Q: What does DFT-PBEsol give for Sc2SbTe (P6_3/mmc)?
A: The lowest optical-branch frequency at the BZ center (negative for an imaginary mode) is 76.27 cm^-1.

Q: What does HISS give for La2PdAgGe2(11-20) surface (P-6m2) (11.0 Å thick)?
A: The calculated Eg is 0.00 eV.

Task: estimate the DFT-r2SCAN result for a (110) film of Mn2Fe3Co2 (around 11 Å in thickness, indices relative to the ordered structure's axes, outermost Co exchanged for Pt) (remark: doubtful).
Answer: E_vac − EF 4.70 eV

Q: What does HISS give for Ag2HgGeSSe3(010) surface (Cm) (8.3 Å thick)?
A: The calculated minimum direct band gap is 2.577 eV.

Q: What does CAM-B3LYP give for KRb3Al4As4O2 (P1) (remark: doubtful: it includes the strain energy of another functional's geometry)?
A: The energy of mixing ΔE_mix (reference states: Rb2Al2As2O and K2Al2As2O, both in space group C2/m) is 1.737 meV/atom.

Q: What does DFT-PBEsol give for the (010) surface of Zr2NiCu (P21/m) (4.1 Å film)?
A: The near-Fermi-level density of states (DOS, window half-width ≈ 0.2 eV) is 0.855 states/eV per atom.

Q: What does DFT-HSE06 give for a neutral Ru-on-Cu antisite in Ru2NiCu (P4/mmm) (36-atom cell, from the pure elements) (remark: doubtful: it includes the strain energy of another functional's geometry)?
A: The E_f is -0.04 eV.

Q: What does N12 give for a neutral In vacancy (site 1 of 6) in In6P4AsSb (P3m1) (36-atom cell, from the pure elements) (remark: doubtful)?
A: The E_f is 4.03 eV.

Task: estimate the DFT-PBEsol result for the (010) surface plane of trilithium tantalate (Li3TaO4) (C2/m) (6.1 Å thick).
Answer: ionization potential (IP) 6.80 eV

Task: estimate the r2SCAN+D4 result for neutral V(Cd) in CdHg2S3 (I-4m2) (30-atom cell, chemical potentials of the pure elements).
Answer: E_f 4.00 eV

Q: What does DFT-r2SCAN give for B(In) in cubic indium monoarsenide (F-43m) (on 1 of 16 sublattice sites)?
A: The ΔE_sub is 1.98 eV.

Task: estimate the DFT-PBEsol result for Rh(Cu) (site 1 of 2) in kesterite CZGeS (I-4) (on 1 of 10 sublattice sites).
Answer: M_tot per cell 2 μB and largest atomic spin magnetic moment 0.867 μB

Task: estimate the DFT-r2SCAN result for GaAl5As2Sb4 (P3m1).
Answer: a-axis length 4.234 Å and c 20.95 Å

Q: What does DFT-r2SCAN give for Ru(Si) in β-distrontium silicate (on 1 of 4 sublattice sites)?
A: The ΔE_sub is 8.31 eV.

Q: What does HISS give for Zr2TiGa2(101) surface (P4/mbm) (11.6 Å thick) (remark: doubtful: it includes the strain energy of another functional's geometry)?
A: The γ_surf is 2.16 J/m².

Task: estimate the DFT-r2SCAN result for Al substituting for Ni in K2PdNiH6 (P-3m1) (1 in 6).
Answer: a-axis length 5.636 Å, c 4.952 Å, average nearest-neighbor distance at the 6-coordinate dopant site 1.836 Å and change in cell volume per atom 0.454 %